DFT results

RuNb8Mo3O32 (#1) by HSE06 → theoretical band gap 1.75 eV
Mg2SiSe4 (Pnma) by the study of doping limits (r2SCAN+rVV10, against HSE06's band edges) → n-type doping limit below the conduction-band bottom 0.82 eV, p-type doping limit above the valence-band top -0.05 eV
CaTeF6 (Fm-3m) by r2SCAN+rVV10 → bulk modulus 59 GPa
KNH2 (potassamide) (#11), scheme: MBD-FI, parts: layers by HSE06 without dispersion (on r2SCAN+rVV10's structures) → exfoliation energy in HSE06 without a dispersion term 4.1 meV/Å²
Ta2Te (P4/nmm) by r²SCAN → volume 22.2 Å³ per atom
KAg7Ta4Nb4O24 (#107) by HSE06 → formation energy -2.08 eV per atom
Hf3SiN (#63) by r²SCAN → shear modulus 111 GPa, Young's modulus 277 GPa
La5Ga2Bi (I4/mcm) by r2SCAN+rVV10 → shear modulus 23 GPa, Young's modulus 58 GPa
Sn2Ge2O7 (#2) by derived from a search for surface states (r2SCAN) → share of the crystal's semilocal gap that the face keeps 79 %
MgRh3In3 (#166) by r2SCAN+rVV10 → largest atomic moment 0.16 μB, magnetisation 0.05 T, size of the spin polarisation at Fermi level 26 %, lead of parallel spins over the best other order 5 meV per magnetic atom
Mg16OSe8S7 (I-42m) by r2SCANh → magnetic moment 0.00 μB per atom
BaTa2V2O11 (R-3m), (0001) surface by the study of adsorption in HSE06 (starting from r2SCAN's structures) → adsorption energy of OH by HSE06 2.44 eV